DFT results

HSE run on O interstitial near SiO2 on polar-face 4H-SiC, C-face (000-1) 4H-SiC/a-SiO2 interface 2, 3.9 Å on the SiO2 side, bonded to 2 Si in the 0 state and to 2 Si in the -2 state (remark: one site in one model; its rebonding leaves an atom further out short of a bond; the defect moves or rebonds away from this site; this method missed its lab check) finished: C-13 Fermi contact hyperfine constant A_iso of the most spin-polarized atom, charge state -1 = 103.2 MHz